{"formula": "ordered Hf₀.₅Ti₀.₅Si₂", "sg": "Amm2, No. 38", "case": "(010) slab, 3.6 Å thick", "xc": "PBEsol", "E_surf [J m⁻²]": 2.2}
{"formula": "CaBi2", "sg": "Cmcm", "case": "(001) surface, 9.0 Å film", "xc": "PET-MAD-S 1.6 (machine-learned potential)", "E_surf [J m⁻²]": 0.5}
{"formula": "ordered In₀.₂Ga₀.₄Al₀.₄As", "sg": "R3m, No. 160", "case": "(112̄0) slab, 6.1 Å thick", "xc": "PBE", "remark": "doubtful: it includes the strain energy of another functional's geometry", "E_surf [J m⁻²]": 0.6}
{"formula": "MgZnO2", "sg": "R-3m", "case": "(11-20) surface, 6.1 Å film", "xc": "PBE+D3(BJ)", "remark": "doubtful: it includes the strain energy of another functional's geometry", "E_surf [J m⁻²]": 2.1}
{"formula": "CoCuSi₄", "sg": "R3̄m, No. 166", "case": "(112̄0) slab, 5.8 Å thick", "xc": "PBE", "remark": "doubtful: it includes the strain energy of another functional's geometry", "E_surf [J m⁻²]": 1.2}
{"formula": "CuPN2", "sg": "I-42d", "case": "(110) surface, 6.2 Å film", "xc": "PET-OMAD-S (machine-learned potential)", "E_surf [J m⁻²]": 1.6}
{"formula": "PbGeCSi", "sg": "P3m1, No. 156", "case": "(112̄0) slab, 5.7 Å thick", "xc": "LDA", "E_surf [J m⁻²]": 1.1}
{"formula": "HfNi₂Sb", "sg": "P6₃/mmc, No. 194", "case": "(101̄0) slab, 3.6 Å thick", "xc": "r2SCAN", "E_surf [J m⁻²]": 2.3}
{"formula": "ordered In₀.₅Al₀.₅As₀.₅Sb₀.₅", "sg": "P3m1, No. 156", "case": "(112̄0) slab, 10.8 Å thick", "xc": "PET-OMAD-S (machine-learned potential)", "E_surf [J m⁻²]": 0.5}
{"formula": "CoNiB₂", "sg": "Amm2, No. 38", "case": "(110) slab, 5.2 Å thick", "xc": "PBEsol", "E_surf [J m⁻²]": 2.2}
{"formula": "Ba3Al2Si2", "sg": "Immm", "case": "(010) surface, 5.1 Å film", "xc": "r2SCAN", "remark": "doubtful: it includes the strain energy of another functional's geometry", "E_surf [J m⁻²]": 0.7}
{"formula": "ordered Sb₂Se₁.₅Te₁.₅", "sg": "P1̄, No. 2", "case": "(110) slab, 14.0 Å thick", "xc": "r²SCAN+rVV10", "remark": "doubtful: it includes the strain energy of another functional's geometry", "E_surf [J m⁻²]": 0.4}
{"formula": "PbSi₅C₆", "sg": "P31m, No. 157", "case": "(101̄0) slab, 14.4 Å thick", "xc": "PBE", "E_surf [J m⁻²]": 2.3}
{"formula": "SrCuFeO₃", "sg": "Amm2, No. 38", "case": "(010) slab, 5.9 Å thick", "xc": "PBEsol", "E_surf [J m⁻²]": 0.8}
{"formula": "zirconium mononitride (ZrN)", "sg": "P6₃/mmc, No. 194", "case": "(101̄0) slab, 8.2 Å thick", "xc": "PBEsol", "E_surf [J m⁻²]": 2.4}
{"formula": "Ti₄VN₅", "sg": "Immm, No. 71", "case": "(001) slab, 7.4 Å thick", "xc": "PET-MAD-S 1.6 (machine-learned potential)", "E_surf [J m⁻²]": 3.0}